Computed values

We ran r2SCAN+rVV10 on polar o-HfO2 with 6.25% of the cations replaced by Gd and 1.56% of the O sites left vacant as compensation (polar-phase (001) in-plane lattice, ε_∥ = +2%, this phase in its lowest-energy epitaxial orientation, single quasirandom Hf30Gd2O63 supercell) (remark: not checked against measurements) and found that its energy relative to the polar Pca21 film is -15.5 meV per formula unit.